DFT results

Cd2PI (space group Pna21), temperature: 300 by r²SCAN+rVV10 -> lattice thermal conductivity along c at 300 K by the Boltzmann equation in r2SCAN 0.63 W/(m K)